Simulation summary

1. ⅔ H + ⅓ I on Si(111) at −1.5% strain: VASP (PBE) reaction energy for surface grafting -0.248 eV per site, ionization energy I 4.85 eV, surface electron affinity 4.41 eV